PBEsol ΔSCF on r²SCAN+rVV10 geometries predicts that a surface Hf atom (bonded to 6 O, and to Cl of the adsorbate; 1.6 Å below the adsorbate-free surface's top heavy atom) beside intact adsorbed MoO2Cl2 on hydroxylated m-HfO₂(1̄11) with terminal and bridging OH coverages of 2.3 and 2.3 nm⁻² (coverage 0.76 × 10¹⁴ cm⁻²) (remark: its lab check passed, but had no case like this; less sure for a transition metal in a compound) has a Hf 4f7/2 CLS relative to the substrate component of 0.16 eV.